First-principles data

DFT (PBEsol) predicts that Cr2MoFe6Si3 (Immm, no. 71) (remark: doubtful: the cell and its end members may not have kept one structure) has an enthalpy of mixing ΔH_mix from the Fm-3m end members CrFe2Si and MoFe2Si of 4.119 meV per atom.